Computed values

near-interface Ge vacancy, HfO2/SiO2 on (001) Si0.75Ge0.25 strained to the Si lattice, 7.3 Å into the Si0.75Ge0.25 from interface 4, the lower (001) face of Si0.75Ge0.25 against SiO2, at a site bonded to 1 Ge + 3 Si
functional: TASK
remark: one site in one model; shallow levels aren't counted; the defect moves or rebonds away from this site
stable defect charge at EF − EV = 0, with EV that of Si0.75Ge0.25: 0.00 e
stable charge state for the Fermi level at the Si0.75Ge0.25 conduction band minimum: -2 e

ZnS (F-43m), in tension along [110], other stresses relaxed
functional: DFT-r2SCAN
d(Zn–S) of the most stretched bond at tensile strain ε = 27.5%: 2.598 Å
d(Zn–S) of the most stretched bond at tensile strain ε = 30%: 2.627 Å
d(Zn–S) of the most stretched bond at tensile strain ε = 32.5%: 2.656 Å